Relaxed structures from a DFT study of interstitial O near the interface of SiO2 on the polar faces of Al0.25Ga0.75N

They can include metastable forms and reference structures, such as a clean host or a free molecule. Learned potentials proposed many of the starting structures, and made any amorphous part.

A periodic cell (Al20Ga59H6N75O74Si33, charge +1, net moment 1 μB), relaxed in r2SCAN:
267
Lattice="11.4786 0 0 -0.4415 11.4701 0 0.8757 -0.6175 24.9292" pbc="T T T"
N 2.295 8.835 0.445
N 8.482 7.187 0.48
N 9.395 4.159 0.677
N 6.234 4.897 0.75
N 3.287 5.713 0.731
N 0.149 6.446 0.701
N 5.407 7.932 0.689
N 4.614 11.05 0.684
N 10.746 9.568 0.839
N 7.776 10.337 0.836
N 1.892 0.414 0.853
N 10.378 1.131 0.917
N 7.22 1.901 0.877
N 1.029 3.393 0.852
N 4.122 2.683 0.953
Ga 10.284 7.714 1.239
Ga 11.146 4.7 1.348
Ga 8.031 5.413 1.264
Ga 1.904 7.025 1.282
Ga 7.216 8.518 1.318
Ga 4.07 9.264 1.277
Al 1.045 10.059 1.292
Ga 6.814 0.095 1.422
Ga 3.727 0.851 1.377
Ga 9.018 2.395 1.411
Ga 2.776 3.973 1.447
Al 5.011 6.173 1.396
Al 9.482 10.857 1.446
Al 0.593 1.655 1.464
Ga 5.906 3.171 1.512
N 8.031 5.451 3.243
N 10.269 7.724 3.212
N 4.1 9.222 3.248
N 1.099 9.985 3.202
N 6.775 0.09 3.339
N 3.721 0.855 3.315
N 0.626 1.641 3.321
N 8.974 2.405 3.349
N 11.166 4.69 3.287
N 5.003 6.22 3.286
N 1.967 7.014 3.26
N 7.154 8.489 3.26
N 9.44 10.797 3.312
N 5.906 3.207 3.416
N 2.806 3.996 3.37
Ga 1.939 0.326 3.905
Ga 10.323 1.125 3.946
Ga 9.39 4.211 3.937
Al 6.318 4.978 3.937
Al 3.257 5.75 3.924
Ga 0.156 6.482 3.888
Ga 8.512 7.224 3.905
Al 5.425 7.985 3.891
Al 2.371 8.758 3.905
Ga 10.777 9.502 3.876
Ga 7.666 10.27 3.946
Ga 7.213 1.883 3.992
Ga 4.12 2.661 3.974
Ga 1.025 3.434 3.961
Ga 4.57 11.019 3.953
N 1.935 0.34 5.838
N 6.324 4.974 5.826
N 3.23 5.758 5.819
N 5.414 8.027 5.793
N 2.4 8.74 5.821
N 10.773 9.514 5.818
N 10.317 1.113 5.873
N 7.19 1.841 5.917
N 4.113 2.651 5.901
N 0.992 3.444 5.885
N 9.44 4.215 5.878
N 0.182 6.452 5.854
N 8.522 7.248 5.853
N 7.623 10.309 5.891
N 4.597 11.008 5.903
Al 1.924 6.982 6.436
Al 6.766 0.088 6.505
Ga 3.696 0.841 6.501
Ga 0.614 1.623 6.492
Ga 8.981 2.399 6.475
Ga 5.898 3.189 6.51
Ga 2.777 3.962 6.473
Al 11.181 4.698 6.467
Ga 8.079 5.465 6.532
Ga 5.008 6.246 6.521
Ga 10.302 7.745 6.474
Ga 7.176 8.505 6.519
Al 4.139 9.253 6.473
Ga 1.053 10.031 6.477
Ga 9.432 10.781 6.47
N 11.184 4.668 8.348
N 1.928 6.959 8.329
N 6.762 0.106 8.396
N 3.672 0.885 8.448
N 0.65 1.575 8.428
N 8.977 2.383 8.389
N 2.809 3.919 8.402
N 10.278 7.771 8.417
N 4.178 9.231 8.382
N 1.067 10.094 8.435
N 9.44 10.766 8.401
N 5.866 3.225 8.456
N 8.037 5.444 8.479
N 5.059 6.245 8.509
N 7.135 8.481 8.477
Ga 2.378 8.755 8.934
Ga 10.31 1.102 8.993
Ga 7.209 1.907 9.045
Al 4.115 2.676 8.957
Ga 9.418 4.164 9.033
Ga 3.27 5.685 9.048
Ga 0.12 6.463 8.957
Ga 7.659 10.282 9.025
Ga 4.561 11.043 9.048
Al 1.958 0.368 9.07
Ga 1.031 3.389 9.052
Al 6.321 4.949 9.146
Ga 8.517 7.241 9.121
Ga 10.781 9.536 9.096
Al 5.423 8.006 9.166
N 4.084 2.727 10.789
N 10.3 1.116 10.895
N 9.434 4.098 10.94
N 0.154 6.486 10.878
N 2.36 8.68 10.863
N 7.694 10.289 10.942
N 1.992 0.389 11.013
N 7.253 1.913 10.994
N 0.993 3.303 10.993
N 3.201 5.718 11.031
N 4.534 11.023 11.034
N 6.318 4.927 11.1
N 8.537 7.243 11.061
N 10.83 9.576 11.091
Al 1.874 6.95 11.214
N 5.344 8.075 11.156
Ga 6.795 0.111 11.549
Ga 3.803 1.003 11.536
Ga 11.2 4.667 11.525
Al 0.551 1.534 11.581
Al 9.021 2.365 11.578
Ga 5.816 3.079 11.586
Ga 1.18 10.052 11.602
Ga 9.437 10.827 11.551
Ga 2.747 3.888 11.666
Ga 8.161 5.404 11.667
Ga 7.218 8.537 11.707
Al 3.943 9.333 11.651
Ga 4.977 6.207 11.802
Ga 10.333 7.738 11.757
O 5.037 1.944 13.031
O 2.615 9.78 13.09
O 11.71 0.934 13.195
H 2.792 3.777 13.185
O 6.963 -0.049 13.321
O 9.309 2.115 13.268
O 11.405 5.124 13.265
H 10.544 7.852 13.27
O 8.7 5.242 13.378
O 7.512 8.91 13.478
O 5.002 5.986 13.625
O 9.089 11.018 13.784
Si 10.295 1.065 13.98
Si 7.5 10.403 14.071
Si 10.094 5.224 14.182
O 3.264 7.677 14.49
Si 5.177 2.258 14.637
Si 3.006 9.26 14.623
O 6.357 3.4 14.731
O 4.417 10.011 14.783
Si 4.127 6.356 14.925
O 3.716 2.721 15.154
O 10.145 3.992 15.219
O 2.982 5.241 15.246
O 10.109 6.54 15.162
O 10.626 1.45 15.514
O 5.568 0.997 15.561
O 6.886 10.46 15.589
O 1.139 3.239 15.682
Si 2.669 3.756 15.816
O 7.722 5.621 15.847
O 1.971 9.505 15.831
Si 5.324 10.885 15.797
Si 11.055 2.951 16.014
Si 7.089 4.105 16.008
Si 8.939 6.672 16.248
O 5.009 6.644 16.299
O 8.658 8.278 16.466
O 11.001 9.588 16.569
O 8.104 3.051 16.691
O 5.881 4.314 17.079
Si 1.024 9.336 17.143
O 4.7 10.493 17.245
Si 9.546 9.383 17.263
O 2.936 3.792 17.392
O 8.762 10.789 17.483
O 10.59 3.071 17.577
Si 5.562 5.809 17.614
O 9.437 6.183 17.714
O 1.113 7.88 17.897
Si 9.021 2.995 18.033
O 1.464 10.479 18.232
O 6.889 6.311 18.453
Si 3.135 4.619 18.738
O 4.363 5.676 18.685
Si 8.505 0.025 18.776
O 8.778 1.6 18.792
O 9.924 8.922 18.78
Si 4.912 10.956 18.773
O 6.93 -0.246 18.853
Si 8.394 5.795 18.89
O 8.527 4.18 19.04
O 4.577 0.89 19.07
O 1.824 5.514 19.051
Si 1.379 7.05 19.288
Si 1.7 -0.383 19.731
O 3.476 3.43 19.779
O 4.468 9.758 19.802
O 2.142 1.171 19.869
Si 3.62 1.844 19.981
O 2.598 7.823 20.026
Si 9.959 9.855 20.113
O 8.673 10.813 20.117
O 11.21 10.872 20.17
O 8.877 6.508 20.257
O 11.557 6.92 20.266
Si 3.267 9.117 20.708
O 2.17 10.301 20.814
Si 10.151 7.149 21.026
O 6.937 -0.131 21.322
O 9.982 8.746 21.273
O 4.343 1.838 21.445
O 5.859 -0.248 22.144
O 3.651 8.703 22.245
O 10.078 6.493 22.544
Si 5.214 1.287 22.625
O 1.579 7.291 23.215
O 6.094 8.633 23.161
O 6.475 1.934 23.345
O 5.31 4.105 23.269
O 11.463 4.294 23.263
O 10.214 1.917 23.374
O 8.777 4.098 23.362
O 2.74 4.668 23.359
O 7.386 6.252 23.397
O 1.591 0.884 23.485
O 4.683 6.567 23.518
Si 2.698 8.372 23.546
O 8.144 -0.568 23.573
O 8.69 8.35 23.561
O 10.307 10.382 23.577
O 4.2 0.503 23.656
Ga 7.026 3.773 23.745
Ga 1.184 5.566 23.679
Si 8.947 6.765 23.67
O 1.97 9.841 23.671
Si 10.207 3.464 23.788
Si 6.131 7.223 23.847
Ga 6.004 10.291 23.763
Ga 11.309 0.604 23.872
Si 4.186 5.049 23.866
Si 2.72 -0.089 24.03
Si 8.853 9.876 23.993
H 11.572 9.039 24.747
H 8.066 1.243 24.783
H 1.937 2.776 24.756
H 5.091 2.125 24.873

A periodic cell (Al20Ga59H6N75O74Si33, charge +1, net moment 1 μB), relaxed in r2SCAN:
267
Lattice="11.4786 0 0 -0.4415 11.4701 0 0.8757 -0.6175 24.9292" pbc="T T T"
N 8.454 7.125 0.429
N 2.28 8.854 0.438
N 4.586 11.073 0.614
N 9.398 4.166 0.72
N 3.267 5.712 0.73
N 0.149 6.457 0.708
N 5.39 7.9 0.7
N 1.855 0.433 0.849
N 6.234 4.876 0.754
N 10.731 9.566 0.804
N 7.769 10.279 0.769
N 10.338 1.131 0.894
N 7.211 1.899 0.881
N 1.012 3.399 0.852
N 4.113 2.696 0.967
Ga 10.27 7.714 1.213
Ga 4.067 9.298 1.233
Ga 3.707 0.852 1.346
Ga 8.017 5.394 1.341
Ga 1.905 7.05 1.284
Ga 7.199 8.469 1.271
Al 1.031 10.078 1.272
Ga 6.77 0.071 1.355
Ga 8.996 2.384 1.433
Ga 11.163 4.716 1.374
Al 4.988 6.156 1.401
Al 9.464 10.844 1.415
Al 0.563 1.658 1.453
Ga 5.887 3.145 1.528
Ga 2.762 3.971 1.451
N 10.254 7.721 3.19
N 7.151 8.475 3.223
N 4.094 9.223 3.221
N 1.085 9.987 3.186
N 6.767 0.079 3.293
N 3.709 0.854 3.299
N 0.604 1.643 3.313
N 11.159 4.694 3.3
N 8.019 5.443 3.277
N 4.995 6.206 3.286
N 1.96 7.017 3.259
N 9.425 10.793 3.281
N 8.964 2.404 3.358
N 5.896 3.201 3.425
N 2.792 3.996 3.373
Ga 1.928 0.328 3.889
Ga 10.311 1.114 3.941
Al 3.246 5.748 3.926
Ga 0.15 6.491 3.888
Ga 8.505 7.23 3.907
Al 5.415 7.984 3.868
Al 2.367 8.766 3.89
Ga 10.767 9.502 3.858
Ga 7.65 10.262 3.917
Ga 4.562 11.018 3.929
Ga 7.2 1.865 3.983
Ga 4.105 2.652 3.97
Ga 1.017 3.43 3.965
Ga 9.389 4.203 3.955
Al 6.3 4.968 3.956
N 1.929 0.34 5.826
N 6.318 4.971 5.835
N 3.225 5.758 5.819
N 8.518 7.247 5.849
N 5.411 8.026 5.775
N 2.398 8.742 5.809
N 10.768 9.513 5.802
N 10.312 1.108 5.865
N 7.186 1.834 5.908
N 4.108 2.649 5.897
N 0.988 3.442 5.886
N 9.438 4.213 5.886
N 0.179 6.455 5.851
N 7.618 10.305 5.866
N 4.595 11.007 5.885
Al 1.922 6.987 6.432
Al 6.762 0.083 6.494
Ga 3.693 0.838 6.491
Ga 0.61 1.62 6.488
Ga 8.977 2.393 6.473
Ga 5.893 3.182 6.509
Ga 2.775 3.961 6.474
Al 11.18 4.699 6.469
Ga 8.076 5.464 6.534
Ga 5.004 6.249 6.521
Ga 10.299 7.747 6.471
Ga 7.17 8.505 6.51
Al 4.137 9.254 6.46
Ga 1.049 10.031 6.466
Ga 9.426 10.776 6.459
N 11.187 4.67 8.346
N 1.93 6.962 8.326
N 6.765 0.104 8.384
N 3.675 0.885 8.439
N 0.652 1.575 8.424
N 8.981 2.382 8.384
N 2.813 3.919 8.402
N 10.28 7.773 8.412
N 4.179 9.23 8.37
N 1.069 10.093 8.426
N 9.441 10.765 8.388
N 5.869 3.224 8.454
N 8.039 5.444 8.477
N 5.061 6.246 8.507
N 7.136 8.48 8.467
Ga 2.382 8.757 8.933
Ga 10.312 1.099 8.989
Ga 7.213 1.905 9.039
Al 4.119 2.675 8.957
Ga 1.034 3.391 9.049
Ga 9.421 4.164 9.031
Ga 3.273 5.687 9.048
Ga 0.123 6.466 8.957
Ga 7.663 10.281 9.017
Ga 4.565 11.041 9.039
Al 1.961 0.368 9.06
Al 6.325 4.949 9.146
Ga 8.519 7.24 9.118
Ga 10.781 9.538 9.091
Al 5.425 8.009 9.164
N 4.094 2.727 10.79
N 10.31 1.116 10.89
N 9.443 4.1 10.938
N 0.161 6.489 10.876
N 2.368 8.684 10.868
N 7.704 10.288 10.93
N 2.003 0.389 11.005
N 7.266 1.912 10.985
N 1.003 3.307 10.988
N 3.208 5.721 11.031
N 4.544 11.023 11.021
N 6.328 4.929 11.1
N 8.545 7.242 11.055
N 10.836 9.579 11.085
Al 1.88 6.952 11.218
N 5.352 8.078 11.151
Ga 6.803 0.111 11.535
Ga 3.817 1 11.525
Ga 11.208 4.669 11.527
Al 0.562 1.539 11.57
Al 9.032 2.367 11.571
Ga 5.831 3.081 11.588
Ga 1.188 10.054 11.584
Ga 9.442 10.831 11.559
Ga 2.756 3.889 11.668
Ga 8.173 5.405 11.674
Ga 7.228 8.537 11.697
Al 3.955 9.337 11.669
Ga 4.987 6.211 11.803
Ga 10.339 7.74 11.755
O 5.095 1.96 13.032
O 2.713 9.767 13.111
O 11.735 0.953 13.187
H 2.803 3.775 13.185
O 6.962 -0.076 13.303
O 9.327 2.13 13.263
O 11.425 5.127 13.264
H 10.556 7.857 13.266
O 8.728 5.248 13.381
O 7.553 8.905 13.464
O 5.02 6.008 13.623
O 9.113 11.032 13.734
Si 10.319 1.081 13.969
Si 7.529 10.401 14.047
Si 10.119 5.229 14.191
Si 5.235 2.261 14.643
O 3.307 7.689 14.576
Si 3.045 9.273 14.674
O 6.419 3.398 14.761
Si 4.17 6.354 14.948
O 4.437 10.025 14.93
O 3.76 2.713 15.13
O 10.185 3.999 15.233
O 3.024 5.232 15.247
O 10.136 6.553 15.163
O 10.65 1.453 15.505
O 5.637 1.009 15.57
O 6.966 10.476 15.573
O 1.184 3.232 15.69
Si 2.72 3.743 15.812
O 1.92 9.527 15.806
O 7.79 5.585 15.883
Si 5.417 10.911 15.863
Si 11.097 2.948 16.019
Si 7.156 4.069 16.054
O 5.08 6.604 16.308
Si 8.985 6.666 16.273
O 8.676 8.265 16.516
O 8.159 3.003 16.747
O 10.957 9.673 16.652
O 5.952 4.283 17.125
Si 1.007 9.396 17.152
Si 9.508 9.391 17.348
O 3.03 3.765 17.378
O 4.949 10.563 17.363
O 10.651 3.051 17.587
Si 5.627 5.786 17.635
O 8.649 10.74 17.648
O 9.512 6.172 17.727
O 1.093 7.942 17.912
Si 9.094 2.961 18.081
O 1.512 10.541 18.209
O 6.959 6.293 18.468
Si 3.181 4.624 18.713
O 4.424 5.667 18.698
O 9.919 8.9 18.848
Si 5.424 -0.459 18.912
O 8.901 1.588 18.896
O 1.868 5.541 18.925
Si 8.465 5.783 18.899
Si 8.518 0.03 18.983
O 4.555 0.905 19.104
O 8.608 4.171 19.07
O 6.95 -0.101 19.223
Si 1.412 7.052 19.255
Si 1.747 -0.344 19.72
O 3.454 3.465 19.795
O 4.476 9.733 19.798
O 2.164 1.203 19.931
Si 3.644 1.885 20.038
O 2.619 7.812 20.018
O 11.239 10.929 20.112
Si 10.044 9.858 20.159
O 8.945 6.512 20.26
O 11.619 6.809 20.258
O 8.73 10.774 20.288
Si 3.282 9.115 20.704
O 2.167 10.283 20.799
Si 10.237 7.124 21.02
O 10.27 8.731 21.293
O 4.391 1.943 21.471
O 5.758 -0.239 22.112
O 8.119 8.545 22.117
O 3.649 8.671 22.237
O 10.082 6.491 22.545
Si 5.253 1.203 22.58
O 5.289 4.154 23.249
O 1.531 7.362 23.239
O 6.5 1.963 23.338
O 11.489 4.333 23.297
O 2.718 4.697 23.345
O 6.072 8.662 23.28
O 10.117 2.009 23.389
O 7.314 6.245 23.359
O 8.63 8.391 23.376
O 1.51 0.914 23.488
O 8.856 4.393 23.492
O 4.639 6.594 23.534
Si 2.692 8.419 23.536
O 10.259 10.425 23.52
O 8.111 -0.477 23.607
Si 8.932 6.16 23.63
O 2.014 9.91 23.645
Ga 5.929 10.412 23.579
O 4.105 0.743 23.72
Ga 1.206 5.63 23.691
Ga 6.936 3.722 23.793
Ga 11.238 0.654 23.851
Si 10.267 3.518 23.871
Si 4.16 5.069 23.864
Si 6.091 7.223 23.87
Si 2.703 -0.006 24.017
Si 8.805 9.967 23.966
H 11.572 9.024 24.71
H 8.043 1.254 24.785
H 1.926 2.788 24.756
H 5.041 2.109 24.882

A periodic cell (Al20Ga59H6N75O74Si33, charge +2), relaxed in r2SCAN:
267
Lattice="11.4786 0 0 -0.4415 11.4701 0 0.8757 -0.6175 24.9292" pbc="T T T"
N 2.29 8.826 0.448
N 8.477 7.186 0.478
N 9.393 4.155 0.676
N 3.287 5.707 0.73
N 0.146 6.439 0.701
N 5.402 7.929 0.687
N 4.609 11.043 0.687
N 1.896 0.408 0.846
N 6.232 4.894 0.751
N 10.739 9.564 0.836
N 7.768 10.34 0.823
N 10.381 1.126 0.911
N 7.218 1.897 0.875
N 4.118 2.675 0.948
N 1.028 3.388 0.85
Ga 10.281 7.709 1.234
Ga 11.144 4.694 1.347
Ga 8.03 5.41 1.261
Ga 1.901 7.016 1.281
Ga 7.211 8.517 1.311
Ga 4.064 9.256 1.279
Al 1.04 10.054 1.287
Ga 6.808 0.093 1.419
Ga 3.724 0.845 1.379
Ga 9.018 2.39 1.404
Ga 2.775 3.968 1.444
Al 5.008 6.169 1.395
Al 9.478 10.856 1.437
Al 0.595 1.649 1.458
Ga 5.902 3.166 1.508
N 8.03 5.449 3.243
N 10.268 7.72 3.211
N 1.096 9.982 3.2
N 6.772 0.086 3.338
N 3.719 0.852 3.316
N 0.625 1.637 3.319
N 8.973 2.401 3.346
N 11.166 4.686 3.288
N 5.002 6.217 3.287
N 1.965 7.01 3.261
N 7.153 8.487 3.256
N 4.097 9.218 3.25
N 9.436 10.794 3.307
N 5.904 3.203 3.414
N 2.805 3.992 3.369
Ga 1.936 0.322 3.902
Ga 10.322 1.121 3.939
Ga 9.389 4.207 3.931
Al 6.316 4.975 3.931
Al 3.256 5.747 3.921
Ga 0.155 6.479 3.883
Ga 8.511 7.222 3.899
Al 5.423 7.982 3.887
Al 2.368 8.755 3.902
Ga 10.775 9.499 3.869
Ga 7.664 10.267 3.941
Ga 4.568 11.015 3.95
Ga 7.212 1.88 3.986
Ga 4.119 2.657 3.97
Ga 1.025 3.43 3.956
N 1.933 0.338 5.838
N 6.323 4.972 5.825
N 3.229 5.756 5.82
N 5.414 8.026 5.793
N 2.398 8.738 5.823
N 10.772 9.513 5.817
N 10.316 1.11 5.872
N 7.19 1.839 5.916
N 4.113 2.649 5.9
N 0.991 3.442 5.885
N 9.439 4.213 5.878
N 0.181 6.452 5.856
N 8.521 7.246 5.853
N 7.623 10.306 5.89
N 4.596 11.006 5.904
Al 1.923 6.982 6.432
Al 6.765 0.086 6.499
Ga 3.695 0.84 6.496
Ga 0.613 1.621 6.486
Ga 8.98 2.397 6.469
Ga 5.897 3.186 6.503
Ga 2.777 3.96 6.466
Al 11.181 4.697 6.46
Ga 8.078 5.463 6.522
Ga 5.007 6.245 6.514
Ga 10.302 7.744 6.467
Ga 7.174 8.504 6.512
Al 4.137 9.252 6.469
Ga 1.052 10.029 6.473
Ga 9.432 10.779 6.464
N 11.183 4.671 8.348
N 1.927 6.961 8.334
N 6.763 0.105 8.395
N 3.672 0.885 8.446
N 0.648 1.576 8.427
N 8.978 2.382 8.389
N 2.809 3.919 8.4
N 10.278 7.775 8.419
N 4.178 9.23 8.381
N 1.066 10.094 8.437
N 9.44 10.767 8.401
N 5.866 3.224 8.454
N 8.036 5.444 8.477
N 5.059 6.244 8.508
N 7.135 8.48 8.478
Ga 0.123 6.465 8.95
Ga 2.379 8.758 8.934
Ga 10.312 1.102 8.992
Ga 7.208 1.906 9.038
Al 4.116 2.674 8.951
Ga 1.033 3.388 9.041
Ga 9.417 4.165 9.024
Ga 3.272 5.685 9.042
Ga 7.661 10.282 9.02
Ga 4.56 11.043 9.041
Al 1.958 0.37 9.066
Al 6.319 4.947 9.139
Ga 8.518 7.24 9.111
Ga 10.784 9.539 9.094
Al 5.421 8.006 9.164
N 4.078 2.733 10.788
N 10.299 1.119 10.895
N 9.438 4.099 10.938
N 0.15 6.498 10.879
N 2.36 8.687 10.868
N 7.696 10.289 10.939
N 1.992 0.397 11.012
N 7.252 1.914 10.99
N 0.987 3.31 10.987
N 3.2 5.721 11.03
N 4.532 11.026 11.027
N 6.317 4.927 11.098
N 8.535 7.245 11.058
N 10.831 9.586 11.102
Al 1.876 6.958 11.213
N 5.344 8.077 11.158
Ga 6.787 0.112 11.539
Ga 3.803 1.005 11.536
Ga 11.202 4.675 11.521
Al 0.551 1.539 11.579
Al 9.014 2.365 11.58
Ga 5.814 3.081 11.587
Ga 1.188 10.062 11.609
Ga 9.43 10.833 11.569
Ga 2.747 3.895 11.655
Ga 8.147 5.409 11.662
Ga 10.328 7.745 11.741
Ga 7.211 8.542 11.706
Al 3.943 9.34 11.659
Ga 4.973 6.213 11.805
O 5.041 1.945 13.026
O 2.64 9.799 13.097
O 11.714 0.951 13.196
H 2.755 3.778 13.18
O 6.955 -0.062 13.309
O 9.311 2.132 13.269
O 11.404 5.13 13.261
H 10.506 7.864 13.268
O 8.711 5.217 13.366
O 7.531 8.912 13.472
O 4.999 5.983 13.622
O 9.094 11.032 13.756
Si 10.299 1.08 13.979
Si 7.509 10.407 14.06
Si 10.102 5.222 14.189
O 3.266 7.683 14.476
Si 5.178 2.264 14.633
Si 3.01 9.265 14.635
O 6.358 3.407 14.723
O 4.419 10.007 14.838
Si 4.121 6.359 14.922
O 3.713 2.727 15.137
O 10.096 6.559 15.139
O 10.16 4.007 15.236
O 2.974 5.243 15.236
O 10.621 1.456 15.515
O 5.573 1.005 15.558
O 6.912 10.477 15.579
O 1.142 3.237 15.698
Si 2.672 3.759 15.819
O 7.725 5.63 15.82
O 1.952 9.497 15.825
Si 5.353 10.9 15.809
Si 11.059 2.95 16.031
Si 7.087 4.114 16.001
Si 8.93 6.687 16.241
O 5.002 6.651 16.293
O 8.658 8.293 16.463
O 10.988 9.626 16.606
O 8.105 3.063 16.684
O 5.883 4.329 17.071
Si 1.019 9.345 17.153
Si 9.529 9.394 17.288
O 4.807 10.52 17.288
O 2.959 3.796 17.389
O 8.713 10.785 17.526
O 10.582 3.063 17.588
Si 5.559 5.822 17.61
O 9.435 6.189 17.7
O 1.097 7.887 17.901
Si 9.009 3.005 18.035
O 1.502 10.479 18.233
O 6.893 6.331 18.433
Si 3.144 4.626 18.738
O 4.368 5.688 18.687
Si 8.518 0.037 18.841
O 8.745 1.615 18.799
O 9.898 8.92 18.799
Si 4.921 10.951 18.831
Si 8.391 5.809 18.883
O 6.941 -0.264 19.024
O 8.518 4.194 19.034
O 1.828 5.516 19.037
O 4.586 0.884 19.102
Si 1.368 7.046 19.287
Si 1.726 -0.38 19.731
O 3.487 3.438 19.78
O 4.465 9.731 19.816
O 2.144 1.181 19.862
Si 3.618 1.853 19.993
O 2.573 7.827 20.04
Si 9.983 9.85 20.134
O 8.869 6.521 20.25
O 8.73 10.851 20.165
O 11.242 10.851 20.163
O 11.546 6.896 20.259
Si 3.258 9.108 20.726
O 2.195 10.322 20.828
Si 10.149 7.139 21.028
O 10.006 8.737 21.287
O 7.04 -0.125 21.358
O 4.326 1.847 21.464
O 5.914 -0.23 22.085
O 3.647 8.699 22.26
O 10.068 6.479 22.541
Si 5.217 1.279 22.619
O 1.576 7.275 23.213
O 6.09 8.631 23.158
O 5.314 4.104 23.263
O 11.461 4.284 23.26
O 6.461 1.926 23.361
O 10.213 1.909 23.375
O 8.774 4.09 23.36
O 2.74 4.652 23.361
O 7.379 6.247 23.397
O 1.606 0.875 23.479
O 4.676 6.562 23.517
O 8.121 -0.574 23.558
O 4.224 0.43 23.624
O 8.686 8.346 23.552
Si 2.689 8.357 23.554
O 10.292 10.39 23.559
Ga 7.027 3.779 23.747
Ga 1.185 5.551 23.677
Si 8.941 6.761 23.668
O 1.949 9.821 23.68
Si 10.205 3.457 23.786
Si 6.124 7.218 23.845
Ga 5.972 10.284 23.762
Ga 11.319 0.604 23.864
Si 4.185 5.041 23.864
Si 2.725 -0.111 24.021
Si 8.845 9.874 23.978
H 11.569 9.032 24.744
H 8.064 1.242 24.78
H 1.937 2.775 24.755
H 5.094 2.117 24.868
